Calculated properties

Crystal & Symmetry & System & Method & Remark & Result \\
\hline
Ge$_2$SnSiO$_8$ & #1 & neutral V$_{\mathrm{O}}$ (site 2 of 8), 36-atom host supercell, chemical potentials taken from the elemental phases & PBE & doubtful: it includes the strain energy of another functional's geometry & ΔE$_f$ 2.54 eV \\
SnSi3 & R3m & Ga substituting for Si (next to 3 Si and 1 Sn), under +3% of biaxial strain in the (0001) plane ({111} on the underlying cubic axes), 1 in 21 & PBEsol & - & substitutional energy 0.02 eV \\
barium zinc arsenide (BaZn$_2$As$_2$) & - & (101)-oriented film, thickness t ≈ 12 Å (ordered-cell indices), P substitution at the outermost As sites & PBEsol & - & mean NN distance 2.617 angstrom; z$_{max}$ − z$_{min}$ of the atomic positions 10.37 angstrom; distance from a substituted site to the nearest host atom in the film 2.338 angstrom \\
Ga$_2$AlInAs$_2$BiSb & #6 & neutral V$_{\mathrm{Sb}}$, periodic cell with 32 atoms & r2SCAN+D4 & - & computed energy gap between occupied and unoccupied states 0.000 eV \\
La-Pb compound LaPb$_3$ & #123 & neutral La$_{\mathrm{i}}$, in-plane strain: +1% biaxial, plane: (001), cell size: 32 atoms, μ_La at the La-rich limit & LDA & doubtful: it includes the strain energy of another functional's geometry & ΔE$_f$ 0.88 eV \\
chalcostibite copper antimony disulphide & - & (100) slab, d$_{slab}$ = 12.0 Å & r²SCAN & - & surface energy per unit area 0.48 J m⁻² \\
Ir-Pt-Rh-Co compound IrPtRh$_4$Co$_6$ & #1 & - & r2SCAN+rVV10 & - & density of electronic states g(E) within roughly 0.4 eV on either side of the Fermi level 0.887 states/eV per atom; spin polarization P close to the Fermi level -38.21 %; highest spin moment of any atom 2.196 μB \\
Y2ScInN4 & R-3m & - & LDA & - & wavenumber of the lowest-lying optical phonon at the Brillouin zone centre (negative if imaginary) 96.62 cm^-1 \\